Calculated properties

| Compound | Symmetry | Theory | Remark | Bulk modulus [GPa] |
|---|---|---|---|---|
| TaWC | P3m1 | PET-MAD-S 1.6 (machine-learned potential) | - | 292 |
| Sc2PBr2Cl | Pmmm | PBE | - | 57 |
| Ga2AlAs2Sb | No. 31 | PBEsol | - | 62 |
| Li3Cu2Cl5 | No. 12 | MACE-MPA-0 (machine-learned potential) | - | 18 |
| HfZrAs2 | No. 187 | MACE-MPA-0 (machine-learned potential) | - | 114 |
| Hf2Ti5N7 | No. 12 | SevenNet-0 (machine-learned potential) | - | 276 |
| ZnCdSn2As2P2 | No. 1 | r2SCAN | - | 64 |
| Al4AsP3 | P-43m | PBE | - | 79 |
| NaLiN2O6 | No. 148 | MACE-MPA-0+D3(BJ) (machine-learned potential) | - | 39 |
| PdZnAl4 | No. 97 | PBE | - | 96 |
| YScGaAlN4 | No. 10 | PBE | - | 162 |
| Ta3WO8 | No. 12 | MACE-MPA-0 (machine-learned potential) | doubtful: it relaxed to a cell whose proportions differ from the given one's by over 8% | 203 |
| YAl3N4 | Cmmm | PBE | - | 209 |
| ScInO3 | R-3 | LDA | - | 191 |
| ZrVS8 | No. 89 | SevenNet-l3i5 (machine-learned potential) | - | 52 |
| RuRhAgAl | F-43m | PET-OMat-S (machine-learned potential) | - | 175 |
| Ga3Al2BP6 | No. 8 | PBE | - | 88 |
| NbVO4 | No. 109 | MACE-MPA-0 (machine-learned potential) | - | 196 |
| CuAu-ordered InGaSb2 | P-4m2 | PET-OMAD-S (machine-learned potential) | - | 43 |
| InGaSc2Al4O12 | P-1 | MACE-MPA-0 (machine-learned potential) | - | 142 |
| LiBeIrCu | No. 216 | SevenNet-l3i5 (machine-learned potential) | - | 193 |
| La4ScAlLu2O12 | No. 8 | SevenNet-l3i5+D3(BJ) (machine-learned potential) | - | 135 |
| Sc8AlInN10 | No. 10 | LDA | - | 227 |
| high-temperature tetragonal NbPO5 | - | r2SCAN | - | 110 |